Computed values

Q: What does r2SCAN+rVV10 give for In2Sn5Bi2 in C2/m?
A: The net magnetic moment is 0.00 μB per atom.

Task: estimate the r2SCAN+U result for Ca2VO4 in I4/mmm.
Answer: density 3.84 g/cm³ and energy above competing phases 25 meV/atom

Task: estimate the r2SCANh result for CuAlSeS in I212121.
Answer: computed band gap 2.57 eV

Task: estimate the HSE result for ordered CuIn0.5Al0.5Te2 in I-4.
Answer: computed least direct gap 1.50 eV and computed band gap with spin-orbit coupling 1.26 eV